Calculations on LaRh2Si2 (space group Fmmm) with r²SCAN yield a density of states within about 0.4 eV of the Fermi energy of 0.502 states/eV per atom.
With PBEsol, we obtain for Ru substituting for Pt in L12 Fe3Pt (space group Pm-3m) (1 in 8) a density of states within about 0.4 eV of the Fermi energy of 1.362 states/eV per atom, a DOS spin polarization near EF of -11.64 % and a largest atomic spin magnetic moment of 2.564 μ_B.
Calculations on substitutional As on the Sn site in AuAgSn4 (space group C2/m) (substituted fraction x = 1/16) with PBEsol yield a density of states within about 0.4 eV of the Fermi energy of 0.433 states/eV per atom.
With HSE06, we obtain for a neutral Ti antisite on the Co site in Ti7Co3 (space group P63mc) (supercell size: 40 atoms) a density of states within about 0.4 eV of the Fermi energy of 0.740 states/eV per atom.
Calculations on substitutional Ge on the Si site in beta-ZrSi (space group Cmcm) (substituted fraction x = 1/12) with rev-vdW-DF2 yield a density of states within about 0.4 eV of the Fermi energy of 0.340 states/eV per atom.
With r²SCAN, we obtain for Pd substituting for Ni (next to 2 Co, 3 Ni and 6 Si) in Co3Ni3Si4 (space group Pmm2) (1 in 12) a density of states within about 0.4 eV of the Fermi energy of 0.537 states/eV per atom, a DOS spin polarization near EF of -22.34 %, a total magnetic moment per cell of 12.09 μ_B and a largest atomic spin magnetic moment of 1.396 μ_B.
With LDA, we obtain for substitutional Ge on the Al site in Zn7Al (space group Fm-3m) (substituted fraction x = 1/4) a density of states within about 0.4 eV of the Fermi energy of 0.295 states/eV per atom.
With PBEsol, we obtain for a neutral Mn vacancy in MnPd2Ga (space group P4/mmm) (supercell size: 32 atoms) a density of states within about 0.4 eV of the Fermi energy of 0.454 states/eV per atom, a DOS spin polarization near EF of -52.86 %, a total magnetic moment per cell of 30.42 μ_B and a largest atomic spin magnetic moment of 3.927 μ_B.
Calculations on a neutral Ba vacancy (5-fold site) in Ba2S (space group P4/nmm) (supercell size: 24 atoms) with LDA yield a density of states within about 0.4 eV of the Fermi energy of 0.595 states/eV per atom.
Calculations on substitutional Mn on the Ti site (6-fold site) in Ti2Ni (space group Fd-3m) (substituted fraction x = 1/16) with HISS (remark: doubtful: the cell isn't fully relaxed) yield a density of states within about 0.4 eV of the Fermi energy of 0.461 states/eV per atom, a DOS spin polarization near EF of 19.34 %, a total magnetic moment per cell of 4.728 μ_B and a largest atomic spin magnetic moment of 4.147 μ_B.
With HSE06, we obtain for substitutional Nb on the Sc site (8-fold site) in Sc5Ge3 (space group P63/mcm) (with 10% niobium) a density of states within about 0.4 eV of the Fermi energy of 0.426 states/eV per atom.
With HLE17, we obtain for IrAl3 (space group P63/mmc) a density of states within about 0.4 eV of the Fermi energy of 0.218 states/eV per atom.
With v2-sregTM, we obtain for a neutral Hf vacancy (next to 2 C and 4 N) in Hf2Nb2CN3 (space group P4/mmm) (32-atom cell) a density of states within about 0.4 eV of the Fermi energy of 0.304 states/eV per atom.
Calculations on substitutional Sb on the Sn site (site 1 of 4) in Si3GeSn2 (space group P3m1) (substituted fraction x = 1/12) with HSE06 yield a density of states within about 0.4 eV of the Fermi energy of 0.173 states/eV per atom.
Calculations on WMnFe4 (space group F-43m) with TPSS yield a density of states within about 0.4 eV of the Fermi energy of 0.982 states/eV per atom, a DOS spin polarization near EF of -24.96 % and a largest atomic spin magnetic moment of 3.266 μ_B.
Calculations on Zr2N (space group P-3m1) with PBEsol yield a density of states within about 0.4 eV of the Fermi energy of 0.801 states/eV per atom.
Calculations on substitutional Na on the Ti site in B2 TiRu (space group Pm-3m) (with 3.7% sodium) with HSE06 yield a density of states within about 0.4 eV of the Fermi energy of 0.174 states/eV per atom.
With HSEsol, we obtain for a neutral Ge vacancy (next to 2 Ge, 3 Si and 5 W) in W4MoGe5Si5 (space group Cm) (30-atom cell) a density of states within about 0.4 eV of the Fermi energy of 0.287 states/eV per atom.
With PBEsol, we obtain for LaPdNiSb2 (space group P4/nmm) a density of states within about 0.4 eV of the Fermi energy of 0.430 states/eV per atom.
With r²SCAN, we obtain for substitutional Ge on the Si site in Mn2IrSi (space group F-43m) (substituted fraction x = 1/8) a density of states within about 0.4 eV of the Fermi energy of 0.655 states/eV per atom, a DOS spin polarization near EF of -16.94 %, a total magnetic moment per cell of 56.09 μ_B and a largest atomic spin magnetic moment of 3.894 μ_B.
Calculations on Fe substituting for V (4-fold site) in V3C2 (space group Cmcm) (1 in 18) with PBEsol yield a density of states within about 0.4 eV of the Fermi energy of 0.587 states/eV per atom.
With HSE06, we obtain for V3MnGa2C2 (space group P3m1) a density of states within about 0.4 eV of the Fermi energy of 0.331 states/eV per atom, a DOS spin polarization near EF of -26.77 % and a largest atomic spin magnetic moment of 3.143 μ_B.
With r²SCAN, we obtain for Cu substituting for Pd in YPt5Pd2 (space group Pbam) (1 in 8) a density of states within about 0.4 eV of the Fermi energy of 0.920 states/eV per atom.
Calculations on USiS (space group P4/nmm) with v2-sregTM yield a density of states within about 0.4 eV of the Fermi energy of 1.226 states/eV per atom, a DOS spin polarization near EF of 58.04 % and a largest atomic spin magnetic moment of 1.696 μ_B.